Simulation summary

r2SCAN meta-GGA predicts that an ordered substitutional alloy with B occupying 1/8 of the Ga sites in GaAs in #216 (neutral Ga7BAs8 supercell, space group F-43m, uniaxial tension along [111], all other stress components relaxed) has a distance between the B-As neighbours that the load stretches most (at 10% tensile strain) of 2.934 Å.